{"compound": "amorphous InGaZnO4 (cooled at 270 K/ps)", "system": "In atom (bonded to 4 O at 2.03 to 2.12 Å), defect-free, quenched sample 7", "method": "DFT-r2SCAN", "remark": "such values missed their lab check, which had only other elements; a learned potential made the glass", "quadrupole coupling C_Q of ¹¹⁵In [MHz]": 189, "field-gradient asymmetry η": 0.26}